Computed values

YGaO<sub>3</sub> (space group R-3c), in the YAlO<sub>3</sub> lattice by WC (remark: doubtful) → directional harmonic mean hole mass ⟨1/m<sub>h</sub>*⟩⁻¹ 1.530 m_e
SiO2 (space group P6222) by TPSS (remark: doubtful: it includes the strain energy of another functional's geometry) → energy per atom referenced to the P3221 structure 0.78 meV/atom